{"formula": "MoOBr₃ adsorbed on the Si-terminated (10-11) surface of hexagonal MoSi₂", "xc": "optB88-vdW//rev-vdW-DF2", "remark": "the same calculation in rev-vdW-DF2 missed its lab check on binding energies; the surface itself rearranges; some starts fell apart, so it may be short-lived", "harmonic Gibbs free energy of adsorption at 10 Pa and 200 °C [eV]": -1.86, "harmonic Gibbs free energy of adsorption at 10 Pa and 300 °C [eV]": -1.54, "harmonic Gibbs free energy of adsorption at 10 Pa and 400 °C [eV]": -1.23}
{"formula": "SiIN(CH₃)₂* → SiN(CH₃)₂* + I* on the Si-terminated C54-TiSi₂(111) surface", "xc": "r²SCAN+rVV10//rev-vdW-DF2", "remark": "the same calculation in rev-vdW-DF2 missed its lab check", "E_TS − E_IS, with the adsorbed reactant as initial state [eV]": 0.48}
{"formula": "bare W(110) surface", "case": "ordered monolayer of the phosphonic acid C11H25O4P (R-PO(OH)2 → RPO3H* + ½ H2, R = 11-hydroxyundecyl), molecules packed at 4.72 per nm², 1 to a cell", "xc": "rev-vdW-DF2", "remark": "this kind of calculation missed its lab check", "monolayer thickness (top atom of the uncoated surface to top atom of the molecules, excluding H) [Å]": 15.6}
{"formula": "amorphous In-Ga-Zn oxide (In:Ga:Zn = 3:1:1)", "case": "H atom (neighbours Zn at 1.69 Å (which has 3 O), In at 1.93 Å (5 O); nearest O at 2.77 and 2.81 Å) at an O vacancy holding two H (charge 0; as two H on metals; the missing O was bonded to 2 In and 2 Zn; nearest metals Zn at 1.9 Å, In at 2.2 Å, Zn at 2.5 Å, In at 2.5 Å and Zn at 3.0 Å)", "xc": "HSE06 on r²SCAN geometries", "remark": "such values missed their lab check, which had only other elements; a learned potential made the glass", "²H quadrupole coupling constant C_Q [MHz]": 0.064, "electric-field-gradient (EFG) asymmetry η": 0.22}
{"formula": "hydroxylated wurtzite ZnO(10-10), with 3.0 terminal OH, 3.0 bridging OH and 3.0 H2O per nm²", "case": "band of the antisymmetric O-H stretch of hydrogen-bonded OH2 bonded to Zn (4 modes per cell), 1.3 nm² cell", "xc": "r²SCAN+rVV10", "remark": "such values missed their lab check in r2SCAN+rVV10", "intensity-weighted centroid of the harmonic frequencies [cm⁻¹]": 2974, "harmonic frequency with H replaced by D [cm⁻¹]": 2177}
{"formula": "o-Hf₀.₅Zr₀.₅O₂ (Pca2₁, polar) with 3.12% of O sites vacant and uncompensated", "case": "(001) film, 0% biaxial strain, Hf₁₆Zr₁₆O₆₂ SQS cell, single domain, axis 1 = long axis, axis 3 ∥ P (fluorite reference)", "xc": "r²SCAN+rVV10", "remark": "not checked against measurements", "elastic stiffness coefficient c11 (Voigt notation) [GPa]": 388, "elastic stiffness coefficient c22 (Voigt notation) [GPa]": 386, "elastic stiffness coefficient c33 (Voigt notation) [GPa]": 353, "elastic stiffness coefficient c23 (Voigt notation) [GPa]": 122, "elastic stiffness coefficient c13 (Voigt notation) [GPa]": 114, "elastic stiffness coefficient c12 (Voigt notation) [GPa]": 155}
{"formula": "h-BN", "sg": "P63/mmc", "case": "C on B's site next to C on N's site, at the measured lattice, charge +1, C2v symmetry, atom: the defect's C nearest to N, with 2 N and 1 C as neighbours", "xc": "r2SCAN", "highest local vibrational mode (LVM) frequency with only this atom allowed to move [cm⁻¹]": 1174, "ν̃_E (intermediate-stiffness axis, all other atoms fixed) [cm⁻¹]": 1159, "Einstein wavenumber along the softest principal axis (all other atoms fixed) [cm⁻¹]": 633}
{"formula": "gaseous Ni(C2H4)", "case": "name: (ethylene)nickel", "xc": "ωB97M-V without VV10//ωB97X-D3(BJ)", "remark": "not checked against measurements", "α_iso (static, electronic) [Å³]": 8.53}
{"formula": "amorphous InGaZnO₄ quenched at 270 K/ps", "case": "O atom (bonded to 1 In and 2 Ga; 2.72 Å from the defect) at interstitial H (charge -1; as H on metal; nearest metals Ga at 1.6 Å, Zn at 3.0 Å, In at 3.0 Å, Zn at 3.1 Å and Ga at 3.2 Å)", "xc": "HSE06 on r²SCAN geometries", "remark": "such values missed their lab check; a learned potential made the glass; usually not the lowest form at this charge; includes a lasting rearrangement of the glass", "¹⁷O QCC (C_Q) [MHz]": 5.18}
{"formula": "Ru", "sg": "P6₃/mmc", "case": "Sn solute atom at the (0001) surface, unreconstructed vicinal (01-19) surface, close-packed B steps (triangular microfacet) alternating with A steps, mean terrace width 10.5 Å, Sn substituting for a surface Ru atom at the terrace center, one Sn per 8.1 Å of step length", "xc": "PBEsol", "Δz above the unrelaxed top layer of the terrace [Å]": 0.36, "shortest tin-ruthenium distance [Å]": 2.80}
{"formula": "Mg on the Si site at the (110) twin boundary in MnP-type NiSi", "case": "1.47 solutes per nm² of boundary", "xc": "PBEsol", "remark": "not checked against measurements", "segregation energy from the same sort of site in bulk NiSi (negative if bound) at the most stable site [eV]": -0.38}
{"formula": "La,Al-codoped polar orthorhombic (Pca2_1) Hf₀.₅Zr₀.₅O₂ with La on 3.12% and Al on 3.12% of the cation sites and compensating vacancies on 1.56% of the O sites", "case": "zero stress, one Hf₁₅Zr₁₅LaAlO₆₃ SQS supercell, coherent switching, oxygen moving across the cation planes, Pbcm pathway", "xc": "r²SCAN+rVV10", "remark": "not checked against measurements", "ferroelectric switching energy barrier [meV per formula unit]": 140.6, "energy of the switched state referenced to the as-built state, dopants staying on the same sites [meV per formula unit]": 4.4, "P_s = ΔP/2 along the c axis [μC/cm2]": 67.6}
{"formula": "breaking of the B-O bond of [B(OH)₃-OH]⁻ with HF as the aqueous etchant", "case": "3 extra explicit H2O, [etchant] = 1 M, dissociative mechanism", "xc": "ωB97M-V/SMD//B3LYP-D4", "remark": "this method missed its lab check; the change with temperature is unreliable", "Gibbs free energy barrier at 80 °C (largest rise from the reactants or any preceding minimum) [kJ/mol]": 24.9, "decadic logarithm of the Eyring–Polanyi rate per bond in s⁻¹ at 80 °C with etchant at 1 mol dm⁻³": 9.2}
{"formula": "the reaction Al(CH3)2ClF* → Al(CH3)2Cl* + F* on Al-terminated Al3Ti(110)", "xc": "rev-vdW-DF2", "Al-F bond length in the transition state (breaking bond) [Å]": 2.37, "magnitude of the imaginary vibrational wavenumber at the saddle point, slab kept rigid [cm⁻¹]": 166, "Bader charge on the adsorbate in the transition state (net) [e]": -1.13, "ZPE(TS) − ZPE(reactant state) [eV]": -0.04}
{"formula": "dissociative electron ionisation of an isolated AlOI molecule into AlI⁺, atomic oxygen and 2 outgoing electrons", "xc": "CCSD(T)//ωB97X-D3(BJ)", "remark": "not checked against measurements", "minimum energy thermochemically required for the reaction at 0 K [eV]": 13.19}
{"formula": "a-SiO₂ slab with 4.1 surface OH per nm²", "case": "MoOCl4 adsorbed on a full inhibitor layer of butylphosphonic acid (bound by BuPO3H2 + OH* → PC4H10O3* + H2O; 3.4 per nm²), less one molecule per cell,, 1.45 nm² periodic slab, gas held at 10 Pa", "xc": "transition-state theory on optB88-vdW//r²SCAN+rVV10", "remark": "not checked against measurements; one patch of a glass that a learned potential made; the slab has a lower form; with estimated vibrations", "log10 of the equilibrium fractional coverage of the molecular (non-dissociated) precursor state at 400 °C, ignoring its reactions": -1.9}